CuZnTi4N3 in P3m1, (0001) surface by RPBE (remark: on the Zn side of (0001), C next to Zn, O to Ti and Zn) → energy of CO2's fragments side by side in RPBE 0.60 eV